When zinc-blende BeSe (F-43m) (temperature: 500) is calculated with Boltzmann equation in r2SCAN+rVV10, the κ$_l$,avg (500 K, phonon BTE, r2SCAN) is 65.19 W m-1 K-1, the lattice contribution to the thermal conductivity along the least conducting axis at 500 K, calculated by solving the BTE with the r²SCAN functional is 65.19 W m-1 K-1, the anisotropy factor κ$_{lat}$(max)/κ$_{lat}$(min) at T = 500 K from the BTE with the r2SCAN meta-GGA is 1.00, the mean fractional phonon linewidth at T = 500 K from r²SCAN Boltzmann transport calculations is 0.46 % and the off-diagonal share of the lattice thermal conductivity at 500 K from r2SCAN Boltzmann transport is 0.36 %.